Li₂TeF₆ in P-31c, no. 163 was studied in SevenNet-0 (machine-learned potential), where its Hill shear modulus equals 12.36 GPa, its E_VRH equals 33.23 GPa, its highest phonon frequency at q = 0 for the cell used in the calculation equals 478.2 cm⁻¹, its energy per atom referenced to the P-31m-ordered phase with 67% unlike pairs equals 46.60 meV atom⁻¹, its polycrystalline Poisson's ratio ν (Hill average) equals 0.344 and its polycrystalline longitudinal elastic wave velocity v_l equals 3.744 km s⁻¹.
BiO₂ in C2/c, no. 15 was studied in BEEF-vdW, where its Hill shear modulus equals 29.97 GPa, its E_VRH equals 74.81 GPa, its polycrystalline Poisson's ratio ν (Hill average) equals 0.248, its polycrystalline longitudinal elastic wave velocity v_l equals 3.190 km s⁻¹ and its S-wave velocity of the polycrystalline material equals 1.847 km s⁻¹.
Within PET-MAD-S 1.6 (machine-learned potential), Sn₅Y₄Ge in C2/m, no. 12 is found to have a Hill shear modulus of 37.40 GPa, an E_VRH of 93.36 GPa, a polycrystalline Poisson's ratio ν (Hill average) of 0.248, a polycrystalline longitudinal elastic wave velocity v_l of 4.171 km s⁻¹, a S-wave velocity of the polycrystalline material of 2.414 km s⁻¹ and an elastic-constant Debye temperature T_D of 267.8 K.
Sn₄Sc₈TeSe₃ in R-3m, no. 166 was studied in PBEsol, where its Hill shear modulus equals 24.25 GPa, its E_VRH equals 65.38 GPa, its elastic stiffness coefficient c11 equals 91.01 GPa, its elastic stiffness coefficient c12 equals 54.79 GPa, its elastic stiffness coefficient c13 equals 63.11 GPa and its elastic stiffness coefficient c33 equals 106.8 GPa.
NiPd₂IrSi₄ in Pm, no. 6 was studied in MACE-MPA-0 (machine-learned potential), where its Hill shear modulus equals 69.52 GPa, its E_VRH equals 182.3 GPa, its polycrystalline Poisson's ratio ν (Hill average) equals 0.311, its polycrystalline longitudinal elastic wave velocity v_l equals 5.462 km s⁻¹, its S-wave velocity of the polycrystalline material equals 2.859 km s⁻¹ and its elastic-constant Debye temperature T_D equals 394.5 K.
VCuF₆ in R-3, no. 148 was studied in PET-MAD-S 1.6+D3(BJ) (machine-learned potential), where its Hill shear modulus equals 17.09 GPa, its E_VRH equals 44.65 GPa, its elastic stiffness coefficient c11 equals 56.31 GPa, its elastic stiffness coefficient c12 equals 18.43 GPa, its elastic stiffness coefficient c13 equals 31.55 GPa and its elastic stiffness coefficient c33 equals 83.92 GPa.
In experiments on LaNiAl (phase not stated), the Debye temperature is 228 K (calorimetric, heat capacity). LaNiAl in C2/m was studied in SevenNet-l3i5 (machine-learned potential), where its Hill shear modulus equals 25.37 GPa, its E_VRH equals 66.62 GPa, its polycrystalline Poisson's ratio ν (Hill average) equals 0.313, its polycrystalline longitudinal elastic wave velocity v_l equals 3.978 km s⁻¹, its S-wave velocity of the polycrystalline material equals 2.076 km s⁻¹ and its elastic-constant Debye temperature T_D equals 250.2 K.
Ag₂Mg₂Sr₃As₄ in P-3m1, no. 164 was studied in PBEsol, where its Hill shear modulus equals 35.93 GPa, its E_VRH equals 88.22 GPa, its elastic stiffness coefficient c11 equals 118.4 GPa, its elastic stiffness coefficient c12 equals 41.94 GPa, its elastic stiffness coefficient c13 equals 26.35 GPa and its elastic stiffness coefficient c33 equals 76.13 GPa.